{"formula": "Sr3Y2Ge3O12 garnet", "xc": "HSE06", "ΔEf [eV atom⁻¹]": -2.76}